Simulation summary

Task: estimate the hybrid DFT (HSE06) result for Mo on Al's site in wurtzite AlN (P63mc) (charge -1, spin 2, about C1 symmetry, nucleus: Al with 4 N at 1.82 to 1.91 Å, 3.11 Å from the atom with the most spin) (remark: the isotropic part lacks core polarization).
Answer: principal ²⁷Al hyperfine value (smallest in size) 4.87 MHz, principal ²⁷Al hyperfine value (middle in size) 6.19 MHz and principal ²⁷Al hyperfine value (largest in size) 7.01 MHz

Q: What does hybrid DFT (HSE06) give for a Be dopant on an Al site in alpha-Al2O3 (R-3c, no. 167) (charge 0, spin 1/2, about C1 symmetry, nucleus: Al with 6 O at 1.85 to 1.96 Å, 1.9 Å from the atom with the most spin) (remark: the isotropic part lacks core polarization)?
A: The principal ²⁷Al hyperfine value (smallest in size) is -16.3 MHz, the principal ²⁷Al hyperfine value (middle in size) is -19.3 MHz and the principal ²⁷Al hyperfine value (largest in size) is -19.5 MHz.